crystal, space group, system, functional, result
Sc5SiS5, C2/m, "Sc-site Lu (site 1 of 3), 1/20 substitution", PET-MAD-S 1.6 (machine-learned potential), ΔE_sub -0.18 eV
RbCO, Fmmm, -, hybrid DFT (HSE06), D_calc 3.308 g/cm³; mean nearest-neighbour (NN) spacing 1.777 Å; mean Rb–neighbor distance (9 nearest neighbors) 3.041 Å
V2CuAu3, Pm, -, vdW-DF2, magnetic moment 0.59 Bohr magnetons per atom
HfSn2S2Se4, P3m1, -, CAM-B3LYP, theoretical largest gap near EF 3.900 eV; theoretical HOMO-LUMO gap 3.900 eV